First-principles data

crystal	space group	method	theoretical least direct gap [eV]	theoretical band gap with spin-orbit coupling [eV]
Y4NiMnCr2O12	P-1	hybrid DFT (HSE06)	2.89	2.63
wurtsalt ZnZrN2	-	hybrid DFT (HSE06)	3.94	3.19